* DyFe2Ge2 [I4/mmm], (001) surface, ending in Dy over Ge: DFT (r2SCAN) E_vac − EF 2.5 eV